When InAg$_{2}$Zr (F$\bar{4}$3m) is calculated with DFT-r2SCAN, the DOS within ~0.2 eV of E$_{F}$ is 0.468 states/eV per atom, the ⟨v$_{F}$⟩ is 4.807 10⁵ m/s, the free-carrier plasma energy averaged over all directions is 4.340 eV and the product of resistivity and electron mean free path, averaged over directions is 14.61 10⁻¹⁶ Ω m².

We ran DFT-PBEsol on Rh2Sn3Pb (Fmm2) (at 6 GPa) and found that its DOS within ~0.2 eV of E$_{F}$ is 0.383 states/eV per atom.

We ran SOGGA11 on V$_{2}$TiSi$_{2}$ (P4/mbm) and found that its DOS within ~0.2 eV of E$_{F}$ is 0.417 states/eV per atom.

When CaIn4Sb2 (R-3m) is calculated with DFT-HSE06, the DOS within ~0.2 eV of E$_{F}$ is 0.527 states/eV per atom.

We ran vdW-DF3-opt1 on CdCo2P2 (I4/mmm) (+1.5% biaxial strain in the (100) plane) and found that its DOS within ~0.2 eV of E$_{F}$ is 0.645 states/eV per atom, its ΔE vs. the undeformed cell is 4.034 meV per atom and its average in-plane stress (tensile positive) is 3.433 GPa.

When Cu6Ga2N (Fm-3m) is calculated with HSE12s (remark: doubtful), the DOS within ~0.2 eV of E$_{F}$ is 0.272 states/eV per atom.

When CaPdAl (P4/nmm) is calculated with AM05, the DOS within ~0.2 eV of E$_{F}$ is 0.570 states/eV per atom.

When PdMgSrGe$_{2}$ (I$\bar{4}$m2) is calculated with DFT-PBEsol, the DOS within ~0.2 eV of E$_{F}$ is 0.334 states/eV per atom, the Voigt–Reuss–Hill shear modulus is 42.87 GPa, the Hill Young's modulus E$_{H}$ is 107.5 GPa, the stiffness matrix element C11 is 119.4 GPa, the stiffness matrix element C12 is 38.23 GPa and the stiffness matrix element C13 is 51.16 GPa.

We ran DFT (LDA) on Al$_{2}$VZr (P4/mmm) and found that its DOS within ~0.2 eV of E$_{F}$ is 0.705 states/eV per atom.

When InCdSc$_{2}$ (Fm$\bar{3}$m) is calculated with BEEF-vdW, the DOS within ~0.2 eV of E$_{F}$ is 0.941 states/eV per atom and the ⟨v$_{F}$⟩ is 2.312 10⁵ m/s.

When Sn$_{2}$Y$_{4}$N (I4/mmm) (on the lattice of Y4Ge2N) is calculated with r²SCAN-L, the DOS within ~0.2 eV of E$_{F}$ is 0.732 states/eV per atom.

We ran DFT-r2SCAN on dihafnium nitride (Hf$_{2}$N) (R$\bar{3}$m) and found that its DOS within ~0.2 eV of E$_{F}$ is 0.700 states/eV per atom, its ⟨v$_{F}$⟩ is 3.957 10⁵ m/s, its free-carrier plasma energy averaged over all directions is 4.811 eV, its intraband plasma frequency ω$_{p}$ (E ∥ c) is 5.272 eV, its product of resistivity and electron mean free path, averaged over directions is 10.22 10⁻¹⁶ Ω m² and its ρλ perpendicular to the c-axis is 11.99 10⁻¹⁶ Ω m².

We ran r²SCAN+D3(BJ) on Cd$_{3}$Ti$_{4}$ (P6/mmm) (remark: doubtful) and found that its DOS within ~0.2 eV of E$_{F}$ is 0.822 states/eV per atom, its spin polarization P close to the Fermi level is -0.57 % and its largest local magnetic moment (spin contribution) is 0.849 Bohr magnetons.

We ran MS2 on GaCuY$_{2}$ (P4/mmm) and found that its DOS within ~0.2 eV of E$_{F}$ is 0.675 states/eV per atom and its ⟨v$_{F}$⟩ is 3.661 10⁵ m/s.

When YNi4Sn (Cmmm) (on the lattice of YNi4Ge) is calculated with DFT-HSE06, the DOS within ~0.2 eV of E$_{F}$ is 0.452 states/eV per atom.

We ran rVV10 on niobium disilicide (NbSi$_{2}$) (Cmcm) (+1.2% biaxial strain in the (001) plane) and found that its DOS within ~0.2 eV of E$_{F}$ is 0.443 states/eV per atom, its ΔE vs. the undeformed cell is 3.596 meV per atom and its average in-plane stress (tensile positive) is 3.069 GPa.

When Cr2Ta2C3 (C2/m) (+3% biaxial strain in the (010) plane, other dimensions held) is calculated with DFT-r2SCAN, the DOS within ~0.2 eV of E$_{F}$ is 0.481 states/eV per atom, the ΔE vs. the undeformed cell is 36.53 meV per atom and the average in-plane stress (tensile positive) is 16.64 GPa.

When VRu3 (P63/mmc) is calculated with DFT-PBEsol, the DOS within ~0.2 eV of E$_{F}$ is 1.363 states/eV per atom.

We ran HISS on PbMnY (P6$_{3}$/mmc) and found that its DOS within ~0.2 eV of E$_{F}$ is 0.439 states/eV per atom, its spin polarization P close to the Fermi level is -31.46 % and its largest local magnetic moment (spin contribution) is 4.676 Bohr magnetons.

We ran DFT-HSE06 on TaSrN$_{2}$ (R$\bar{3}$m) (on the lattice of CaTaN2) and found that its DOS within ~0.2 eV of E$_{F}$ is 0.262 states/eV per atom and its ⟨v$_{F}$⟩ is 7.101 10⁵ m/s.

When ZnTi$_{2}$Ge$_{3}$ (Amm2) (+2% biaxial strain in the (100) plane, other dimensions held) is calculated with TASK, the DOS within ~0.2 eV of E$_{F}$ is 0.452 states/eV per atom.

We ran vdW-DF3-opt2 on Au$_{2}$RuY$_{3}$ (P4/mmm) and found that its DOS within ~0.2 eV of E$_{F}$ is 0.621 states/eV per atom.

When Nb2RuMo2 (I4/mmm) is calculated with DFT-r2SCAN, the DOS within ~0.2 eV of E$_{F}$ is 0.706 states/eV per atom, the free-carrier plasma energy averaged over all directions is 4.915 eV, the in-plane Drude plasma frequency is 5.201 eV, the intraband plasma frequency ω$_{p}$ (E ∥ c) is 4.287 eV, the product of resistivity and electron mean free path, averaged over directions is 11.03 10⁻¹⁶ Ω m² and the ρλ perpendicular to the c-axis is 9.922 10⁻¹⁶ Ω m².

We ran DFT-r2SCAN on HfAuZn (P-6m2) and found that its DOS within ~0.2 eV of E$_{F}$ is 0.618 states/eV per atom, its ⟨v$_{F}$⟩ is 5.399 10⁵ m/s, its free-carrier plasma energy averaged over all directions is 5.582 eV, its in-plane Drude plasma frequency is 4.289 eV, its intraband plasma frequency ω$_{p}$ (E ∥ c) is 7.529 eV and its product of resistivity and electron mean free path, averaged over directions is 9.637 10⁻¹⁶ Ω m².